Computed values

With r²SCAN, we obtain for palladium diffusing by the vacancy mechanism in osmium in P6₃/mmc (occupying the Os lattice site, associated with a missing Os atom) a q_Bader(Pd) at the transition state of -0.18 e, a Pd magnetic moment at the saddle point of 0 Bohr magnetons, a V_rel (saddle point) of -0.1 Å3 and a shortest Pd-Os interatomic distance at the saddle point of 2.69 angstrom.
Calculations on cleavage along a (111) plane doped with Pd at Rh sites in elemental rhodium in Fm3̄m (1 Pd per 4 primitive in-plane unit cells (planar density 4.0 × 10¹⁴ cm⁻²), electrically neutral cell, fracture plane between layers 2.19 Å apart, Pd inside the crystal before fracture) with r²SCAN (remark: r2SCAN probably overstates the clean faces' magnetism) yield a Pd Bader charge of -0.07 e, a d_min(Pd-Rh) of 2.687 angstrom and an out-of-plane expansion at the sheet of 0.05 angstrom.
With r²SCAN, we obtain for palladium hopping between interstitial positions in hafnium(III) nitride in Fm3̄m a q_Bader(Pd) at the transition state of -0.16 e, a Pd magnetic moment at the saddle point of 0 Bohr magnetons, a V_rel (saddle point) of 25.8 Å3, a shortest Pd-N interatomic distance at the saddle point of 2.07 angstrom and a shortest Pd-Hf interatomic distance at the saddle point of 2.30 angstrom.
With r²SCAN, we obtain for a substitutional palladium impurity at the carbon site (PdC) in ditantalum carbide in P3̄m1 a Pd Bader charge of -1.52 e, a local magnetic moment on Pd of 0 Bohr magnetons, a relaxation volume ΔV_rel of 16.6 Å3 and a d_min(Pd-Ta) of 2.32 angstrom.